DFT results

Within GGA-PBE, hexagonal CN₂O₂Y₂ (space group P6₃/mmc, No. 194) is found to have a density of 4.19 g/cm3 and an E_coh per atom of 6.89 eV atom⁻¹. Within r²SCAN+rVV10, PdTa2S6 (space group C2/m) is found to have a density of 6.25 g/cm3, an energy relative to the most stable decomposition products of -29 meV per atom, an E_coh per atom of 5.38 eV atom⁻¹ and a D(EF) of 0.07 per eV per atom. rhombohedral CsP₂ (space group R3̄m, No. 166) was studied in r²SCAN, where its density equals 3.17 g/cm3, its energy relative to the most stable decomposition products equals 79 meV per atom, its E_coh per atom equals 2.98 eV atom⁻¹ and its D(EF) equals 0.36 per eV per atom. Within r²SCAN+rVV10, trigonal KLiNb₂O₆ (space group P3̄, No. 147) is found to have a density of 3.70 g/cm3 and an E_coh per atom of 6.06 eV atom⁻¹. triclinic Br₅I₇La₂Rb₆ (space group P1, No. 1) was studied in r²SCAN+rVV10, where its density equals 4.18 g/cm3 and its E_coh per atom equals 3.44 eV atom⁻¹. Within r²SCAN+D3, Cu2HgHfTe4 (space group P-42m) is found to have a density of 7.31 g/cm3 and an energy relative to the most stable decomposition products of 32 meV per atom. Within r²SCAN+rVV10, ThI2Cl2 (space group C2/c) is found to have a density of 5.55 g/cm3 and an E_coh per atom of 4.36 eV atom⁻¹. Within r²SCAN, tetragonal Lu₂MnPd₂ (space group P4/mbm, No. 127) is found to have a density of 10.14 g/cm3, an E_coh per atom of 4.71 eV atom⁻¹ and a D(EF) of 0.552 per eV per atom. Within r²SCAN+rVV10, Mg2CrI6 (space group C2/m) is found to have a density of 4.69 g/cm3, an energy relative to the most stable decomposition products of 5 meV per atom and an E_coh per atom of 2.80 eV atom⁻¹. Ca7Se6Cl2 (space group Fm-3m) was studied in r²SCAN+rVV10, where its density equals 3.46 g/cm3, its energy relative to the most stable decomposition products equals 187 meV per atom and its E_coh per atom equals 4.53 eV atom⁻¹. Within r²SCAN+U, Fe5O4F4 (space group R3m) is found to have a density of 4.43 g/cm3 and an energy relative to the most stable decomposition products of 51 meV per atom. Within r²SCAN+U+rVV10, tetragonal Br₂Mn (space group P4₂/nmc, No. 137) is found to have a density of 3.88 g/cm3. Experimentally, Br2Mn (CdI2 type, P-3m1) has a density of 4.385 g/cm³ (298 K, pycnometry in toluene). orthorhombic Cs₃NaPb₄ (space group Cmcm, No. 63) was studied in GGA-PBE, where its density equals 5.54 g/cm3, its energy relative to the most stable decomposition products equals -18 meV per atom and its E_coh per atom equals 2.13 eV atom⁻¹. Within r²SCAN, trigonal B₄CTi₂V (space group P3m1, No. 156) is found to have a density of 4.78 g/cm3, an energy relative to the most stable decomposition products of 141 meV per atom, an E_coh per atom of 6.65 eV atom⁻¹ and a D(EF) of 0.31 per eV per atom. Within r²SCAN, cubic In₃S₄ (space group Fd3̄m, No. 227) (nonmagnetic calculation) is found to have a density of 4.66 g/cm3, an E_coh per atom of 3.39 eV atom⁻¹ and a D(EF) of 0.319 per eV per atom. tetragonal LaNi₉Si₄ (space group I4/mcm, No. 140) was studied in r²SCAN, where its density equals 7.50 g/cm3, its energy relative to the most stable decomposition products equals 2 meV per atom, its E_coh per atom equals 5.18 eV atom⁻¹ and its D(EF) equals 0.67 per eV per atom. Within r²SCAN, tetragonal As₂BeGe (space group I4̄2d, No. 122) is found to have a density of 4.86 g/cm3, an energy relative to the most stable decomposition products of -66 meV per atom and an E_coh per atom of 3.60 eV atom⁻¹. Within r²SCAN, UFe2Si2 (space group I4/mmm) is found to have a density of 8.63 g/cm3, an energy relative to the most stable decomposition products of -52 meV per atom, an E_coh per atom of 5.25 eV atom⁻¹ and a D(EF) of 0.48 per eV per atom. Within r²SCAN+rVV10, rhombohedral PoTe (space group R3, No. 146) is found to have a density of 7.63 g/cm3 and an E_coh per atom of 2.46 eV atom⁻¹. Within r²SCAN, rhombohedral Al₂C₃TiV₄ (space group R3̄m, No. 166) is found to have a density of 4.92 g/cm3, an energy relative to the most stable decomposition products of -3 meV per atom, an E_coh per atom of 6.01 eV atom⁻¹ and a D(EF) of 0.44 per eV per atom. trigonal Co₃I₈Sr (space group P3̄m1, No. 164) was studied in r²SCAN+U, where its density equals 4.88 g/cm3 and its energy relative to the most stable decomposition products equals 62 meV per atom. trigonal Bi₂O₆Pb (space group P3̄1m, No. 162) was studied in DFT-LDA, where its density equals 8.66 g/cm3. Within r²SCAN, monoclinic As₂CsNaO₆ (space group C2, No. 5) is found to have a density of 3.45 g/cm3, an energy relative to the most stable decomposition products of 43 meV per atom and an E_coh per atom of 4.07 eV atom⁻¹. Within r²SCAN+rVV10, rhombohedral Cl₉Cs₃Fe₂ (space group R3m, No. 160) is found to have a density of 3.52 g/cm3, an energy relative to the most stable decomposition products of -30 meV per atom and an E_coh per atom of 3.49 eV atom⁻¹. Within r²SCAN, cubic Ba₂NiO₆Te (space group Fm3̄m, No. 225) is found to have a density of 6.94 g/cm3, an energy relative to the most stable decomposition products of 11 meV per atom and an E_coh per atom of 4.91 eV atom⁻¹. orthorhombic Cl₂OTi (space group Imm2, No. 44) was studied in r²SCAN+rVV10, where its density equals 2.90 g/cm3, its energy relative to the most stable decomposition products equals 84 meV per atom and its E_coh per atom equals 4.96 eV atom⁻¹. Experimentally, Cl2OTi (cubic) has a density of 2.44 g/cm³ (X-ray diffraction). Within r²SCAN, orthorhombic BNi₂Zn (space group Amm2, No. 38) is found to have a density of 8.16 g/cm3, an energy relative to the most stable decomposition products of 94 meV per atom, an E_coh per atom of 4.43 eV atom⁻¹ and a D(EF) of 0.44 per eV per atom. Within r²SCAN, tetragonal Cl₂KOSc (space group P4/mmm, No. 123) is found to have a density of 2.63 g/cm3 and an energy relative to the most stable decomposition products of 241 meV per atom. Within GGA-PBE, rhombohedral LuO₃Sc (space group R3̄, No. 148) is found to have a density of 6.91 g/cm3 and an E_coh per atom of 7.02 eV atom⁻¹. Within r²SCAN, orthorhombic Na₂O₄W (space group Fddd, No. 70) is found to have a density of 4.62 g/cm3, an energy relative to the most stable decomposition products of 46 meV per atom and an E_coh per atom of 5.36 eV atom⁻¹. Within r²SCAN, tetragonal CaK₂O₁₂P₄ (space group I4̄, No. 82) is found to have a density of 2.70 g/cm3, an energy relative to the most stable decomposition products of -7 meV per atom and an E_coh per atom of 5.28 eV atom⁻¹. Within r²SCAN+U, KZrVF7 (space group Pnna) is found to have a density of 3.72 g/cm3 and an energy relative to the most stable decomposition products of 7 meV per atom.